r2SCAN gives the (20-1) surface of Y2GeO5 [C2/c] a surface energy of 1.07 J m⁻². r2SCAN predicts that a (041) slab of Sr5CaCu12Si6Se24 [C2, No. 5] (remark: may be polar) has a surface energy of 0.38 J m⁻². r2SCAN+rVV10 gives the (101) surface of NaGaAlAsTe2 [Pmm2] a surface energy of 0.54 J m⁻². r2SCAN gives a (10-11) slab of Li3Ta8Ru3Ir5Sn3Ge5 [R3m, No. 160] (remark: may be polar) a surface energy of 1.96 J m⁻². r2SCAN gives a (111) slab of alpha-bismuth tantalate a surface energy of 0.93 J m⁻². r2SCAN+U+rVV10 predicts that a (201) slab of T-phase bismuth ferrite has a surface energy of 1.09 J m⁻². r2SCAN gives a (10-14) slab of La7YGa8O24 [R32, No. 155] a surface energy of 1.30 J m⁻². r2SCAN+rVV10 gives a (001) slab of PdSeS [P21/c, No. 14] a surface energy of 0.24 J m⁻². r2SCAN gives the (101) surface of LaAlBr6 [Pnna] a surface energy of 0.08 J m⁻². r2SCAN+rVV10 predicts that the (0001) surface of Cu3TaTe4 [P3m1] has a surface energy of 0.18 J m⁻². LDA gives a (210) slab of LaGaN [P4/nmm, No. 129] (remark: perhaps lowered by a distortion) a surface energy of 0.89 J m⁻². r2SCAN gives a (201) slab of LiLaPd6B [P42/mmc, No. 131] a surface energy of 1.45 J m⁻². r2SCAN+rVV10 gives a (001) slab of K2BaB3CN2 [C2, No. 5] a surface energy of 0.26 J m⁻². r2SCAN predicts that a (001) slab of TaPt5Al [P4/mmm, No. 123] has a surface energy of 1.90 J m⁻². r2SCAN gives a (001) slab of RaPd2Sn [Pmmn, No. 59] a surface energy of 0.43 J m⁻². r2SCAN predicts that a (102) slab of Sc5Hf2Ta3Os10 [I4/mmm, No. 139] has a surface energy of 3.06 J m⁻². r2SCAN predicts that a (123) slab of Rb2MgSnO4 [I-4, No. 82] (remark: may be polar) has a surface energy of 1.00 J m⁻². r2SCAN predicts that a (10-11) slab of LiCu2NbS4 [P31, No. 144] has a surface energy of 0.38 J m⁻². r2SCAN gives the (0001) surface of Pb6Zr15N10 [P-3m1] a surface energy of 0.09 J m⁻². r2SCAN gives the (001) surface of SrPbIn2Ge8N14 [P1] (remark: may be polar) a surface energy of 1.44 J m⁻². r2SCAN predicts that a (111) slab of Tb2CdS4 [Fd-3m, No. 227] has a surface energy of 0.75 J m⁻². r2SCAN predicts that a (011) slab of SnSi9 [P2/c, No. 13] has a surface energy of 1.35 J m⁻². r2SCAN+rVV10 predicts that the (110) surface of TlInSe2 [I-42d] has a surface energy of 0.47 J m⁻². r2SCAN gives the (100) surface of Zr6AlGe [Fm-3m] a surface energy of 1.68 J m⁻². r2SCAN+rVV10 gives a (001) slab of Ir4Si3As2Te3 [Pc, No. 7] a surface energy of 1.09 J m⁻². r2SCAN+rVV10 gives a (061) slab of Be5Sb2Te4 [C2221, No. 20] a surface energy of 0.62 J m⁻². r2SCAN predicts that a (10-13) slab of Mn2CoAs3 [P63/mmc, No. 194] has a surface energy of 1.00 J m⁻². r2SCAN predicts that a (10-12) slab of VReSi4 [P6422, No. 181] has a surface energy of 2.00 J m⁻². r2SCAN+rVV10 predicts that the (021) surface of Na2CS3 [C2/c] has a surface energy of 0.31 J m⁻². r2SCAN+rVV10 predicts that the (10-14) surface of SrMgS2 [R-3m] has a surface energy of 0.53 J m⁻². r2SCAN predicts that a (20-21) slab of magnesium oxide (MgO) [P63/mmc, No. 194] (remark: may be polar) has a surface energy of 1.92 J m⁻². In the lab, MgO (Fm-3m) shows a surface energy of 1.2 J/m² (experimental). r2SCAN gives a (221) slab of HfOSe [P213, No. 198] a surface energy of 0.81 J m⁻².